Computed values

## Al3Zn3Mg (space group P63/m)
r2SCAN results
heat of formation: 0.0 eV per atom

## LaC6N9 (space group Cmcm)
r2SCAN results
heat of formation: 0.0 eV per atom

## CaRbICl2 (space group P4/mmm)
r²SCAN+rVV10 results
heat of formation: -2.3 eV per atom

## Ga3Co2Fe (space group P4/mmm)
r2SCAN results
heat of formation: -0.1 eV per atom

## LaPO4 (space group Pnma)
r2SCAN results
heat of formation: -3.2 eV per atom
expt.: LaPO4 (monoclinic, P21/c): formation enthalpy = -1912.5 kJ/mol (298 K)

## V2Eu3O8 (space group C2)
r2SCAN results
heat of formation: -3.1 eV per atom

## Y4InC2Bi (space group P-6m2)
r2SCAN results
heat of formation: -0.6 eV per atom

## La4Ir3Cu (space group Pmm2)
r2SCAN results
heat of formation: -0.7 eV per atom